Crystal & Symmetry & System & Method & Remark & Result & lab value \\
\hline
Rb$_{2}$SiS$_{3}$ & C2/m, #12 & Cs substituting for Rb (5-fold site), 1 in every 12 substituted & HISS+SOC & - & theoretical widest gap near the Fermi level 4.452 eV; theoretical gap between filled and empty levels 4.452 eV & - \\
HfSn3S7Se & R3m & - & DFT (PBEsol) & - & theoretical widest gap near the Fermi level 0.495 eV; theoretical gap between filled and empty levels 0.495 eV & - \\
RbSb & P2$_{1}$/c, #14 & - & RS-DDH & - & theoretical widest gap near the Fermi level 1.405 eV; theoretical gap between filled and empty levels 1.405 eV & RbSb (phase not stated): band gap = 0.88 eV \\
In$_{3}$Ga$_{2}$AlN$_{6}$ & R3, #146 & Cd substituting for Ga (site 1 of 2), 1 in every 4 substituted & r²SCAN+rVV10 & doubtful: the moment doesn't fit the electron count, so bands are partly filled on this k-mesh & theoretical widest gap near the Fermi level 0.881 eV; theoretical gap between filled and empty levels 0.000 eV & - \\
Sn4Ge4SSe7 & Pm & - & rVV10 & - & theoretical widest gap near the Fermi level 0.600 eV; theoretical gap between filled and empty levels 0.600 eV & - \\
In5GaP4Sb2 & Cm & Al substituting for In (site 2 of 5), 1 in 15 & HSE12s+SOC & - & theoretical widest gap near the Fermi level 0.384 eV; theoretical gap between filled and empty levels 0.384 eV & - \\
Cs$_{2}$GeSe$_{4}$ & C2/m, #12 & Ba substituting for Cs (site 2 of 2), 1 in every 12 substituted & GAM & - & theoretical widest gap near the Fermi level 1.399 eV; theoretical gap between filled and empty levels 0.000 eV & - \\
ScIn$_{2}$AlO$_{6}$ & C2/m, #12 & N substituting for O (3-fold site), 1 in every 24 substituted & HSE12s & - & theoretical widest gap near the Fermi level 3.568 eV; theoretical gap between filled and empty levels 3.568 eV; net spin moment of the cell 1 μB; largest spin moment on one atom 0.746 μB & - \\